Relaxed structures from a DFT study of gaseous FeCpEt(CO)2; name: dicarbonyl(cyclopentadienyl)(ethyl)iron

They can include metastable forms and fragments. An ion may have rearranged or come apart. Learned potentials proposed many of the starting structures.

The neutral form of FeCpEt(CO)2 (9 C, 1 Fe, 10 H and 2 O atoms, singlet), relaxed in ωB97X-D3(BJ):
22
pbc="F F F"
Fe 0.294 -0.539 -0.303
C 0.835 0.215 1.574
C 0.974 1.24 0.6
C 1.902 0.808 -0.381
C 2.375 -0.493 0.007
C 1.722 -0.854 1.207
H 0.188 0.243 2.45
H 0.418 2.176 0.577
H 2.212 1.369 -1.262
H 3.095 -1.102 -0.539
H 1.85 -1.791 1.748
C -2.286 0.882 0.359
C -1.397 0.476 -0.817
H -3.167 1.456 0.019
H -1.756 1.512 1.091
H -2.667 0.006 0.909
H -1.06 1.373 -1.363
H -2.009 -0.096 -1.535
C 0.36 -1.044 -1.994
O 0.405 -1.338 -3.099
C -0.786 -1.839 0.202
O -1.502 -2.661 0.549

The cation of FeCpEt(CO)2 (9 C, 1 Fe, 10 H and 2 O atoms, charge +1, doublet), relaxed in ωB97X-D3(BJ):
22
pbc="F F F"
Fe 0.139 0.49 0.419
C -0.492 2.34 -0.485
C -1.594 1.444 -0.257
C -1.368 0.264 -1.019
C -0.105 0.397 -1.658
C 0.417 1.701 -1.351
H -0.371 3.33 -0.046
H -2.468 1.656 0.36
H -2.025 -0.604 -1.068
H 0.372 -0.343 -2.301
H 1.367 2.109 -1.7
C 0.212 -2.53 -0.118
C 0.06 -1.447 0.935
H 1.235 -2.563 -0.524
H -0.485 -2.413 -0.96
H 0.016 -3.517 0.334
H 0.694 -1.655 1.809
H -0.984 -1.352 1.296
C 1.917 0.07 0.481
O 3.001 -0.245 0.502
C 0.209 1.213 2.158
O 0.253 1.655 3.192

The anion of FeCpEt(CO)2 (9 C, 1 Fe, 10 H and 2 O atoms, charge -1, doublet), relaxed in ωB97X-D3(BJ):
22
pbc="F F F"
Fe 0.214 -0.579 -0.391
C 0.941 0.362 1.63
C 1.09 1.303 0.559
C 2.049 0.803 -0.347
C 2.417 -0.504 0.1
C 1.778 -0.738 1.351
H 0.266 0.461 2.481
H 0.558 2.251 0.467
H 2.365 1.278 -1.277
H 3.13 -1.17 -0.389
H 1.848 -1.656 1.938
C -2.316 0.842 0.404
C -1.496 0.431 -0.825
H -3.232 1.412 0.142
H -1.731 1.474 1.094
H -2.64 -0.04 0.984
H -1.205 1.343 -1.385
H -2.161 -0.133 -1.508
C 0.304 -1.038 -2.079
O 0.326 -1.354 -3.2
C -0.833 -1.971 0.133
O -1.674 -2.778 0.117

The neutral form of FeEt(CO)2 (4 C, 1 Fe, 5 H and 2 O atoms, doublet), relaxed in ωB97X-D3(BJ):
12
pbc="F F F"
Fe -0.175 0.509 0.421
C -0.429 -1.087 -1.041
C 0.939 -0.793 -0.532
H -0.83 -2.066 -0.778
H -1.264 -0.384 -0.565
H -0.59 -0.886 -2.1
H 1.394 -1.576 0.071
H 1.637 -0.393 -1.264
C 1.148 1.263 1.321
O 2.029 1.724 1.883
C -1.513 1.518 1.076
O -2.346 2.172 1.508

The cation of FeEt(CO)2 (4 C, 1 Fe, 5 H and 2 O atoms, charge +1, triplet), relaxed in ωB97X-D3(BJ):
12
pbc="F F F"
Fe -0.174 0.478 0.392
C -0.416 -1.137 -1.08
C 0.927 -0.814 -0.554
H -0.806 -2.115 -0.801
H -1.256 -0.437 -0.609
H -0.568 -0.929 -2.138
H 1.394 -1.545 0.103
H 1.635 -0.355 -1.242
C 1.26 1.265 1.341
O 2.141 1.702 1.881
C -1.662 1.623 1.142
O -2.474 2.264 1.566

The anion of FeEt(CO)2 (4 C, 1 Fe, 5 H and 2 O atoms, charge -1, triplet), relaxed in ωB97X-D3(BJ):
12
pbc="F F F"
Fe 0.547 0.706 -0.644
C -0.902 -1.331 1.188
C -0.462 0.139 1.09
H -1.46 -1.576 2.109
H -0.04 -2.008 1.155
H -1.54 -1.611 0.343
H -1.356 0.78 1.167
H 0.136 0.392 1.98
C 0.542 -0.026 -2.302
O 0.576 -0.45 -3.391
C 1.631 2.068 -1.149
O 2.328 2.918 -1.546
